Calculated properties

Q: What does r2SCAN+rVV10 give for InLuSe2 (R3m)?
A: The calculated smallest valence-to-conduction band gap at the same k-point is 2.070 eV.

Task: estimate the optPBE-vdW result for OsNaCsO4 (I-4) (lattice fixed to that of RbNaOsO4).
Answer: calculated smallest valence-to-conduction band gap at the same k-point 1.258 eV

Task: estimate the PBEsol0 result for Zn4SSe3 (P-43m).
Answer: calculated smallest valence-to-conduction band gap at the same k-point 3.084 eV

Task: estimate the r²SCAN result for cubic Na3Sb ((001) biaxial strain, ε = +1.5%).
Answer: calculated smallest valence-to-conduction band gap at the same k-point 1.153 eV
Experimentally, Na3Sb (hexagonal, P63/mmc) has a band gap of 1.1 eV (n-type photocathode).

Q: What does HSE06 give for HfPb2GeN4 (Cm) (lattice fixed to that of Sn2HfGeN4)?
A: The calculated smallest valence-to-conduction band gap at the same k-point is 2.966 eV.

Task: estimate the r²SCAN result for Pb2CdS2Se (P3m1).
Answer: calculated smallest valence-to-conduction band gap at the same k-point 1.006 eV

Q: What does HSE06 give for BaGaAlSe4 (P4/nbm) (+1.5% biaxial strain in the (001) plane, other dimensions held)?
A: The calculated smallest valence-to-conduction band gap at the same k-point is 3.162 eV, the energy difference ΔE with respect to the unstrained lattice is 2.394 meV per atom and the ⟨σ∥⟩ (tension positive) is 0.839 GPa.

Task: estimate the PBEsol+D3 result for AlGaB2N4 (Amm2).
Answer: calculated smallest valence-to-conduction band gap at the same k-point 3.109 eV